Computed values

orthorhombic magnesium zinc nitride Mg5ZnN4 (Pmmn)
functional: r²SCAN
remark: no self-trapped carrier was found
hole self-trapping energy: 0.00 eV

KTaO3 (Pm-3m)
functional: r²SCAN
hole self-trapping energy: 0.33 eV
depth of the self-trapped hole's level: 1.26 eV

orthorhombic beryllium silicon nitride (Pmc2_1)
functional: r²SCAN
hole self-trapping energy: 0.13 eV
depth of the self-trapped hole's level: 0.91 eV

orthorhombic V2TeO7 (P2_12_12_1)
functional: r²SCAN
hole self-trapping energy: 1.18 eV
depth of the self-trapped hole's level: 2.35 eV